First-principles data

formula & symmetry & theory & density of states within about 0.4 eV of the Fermi level [states/eV per atom] \\
\hline
Ge$_2$Si$_5$C & Cm & GFN1-xTB (tight binding) & 0.077 \\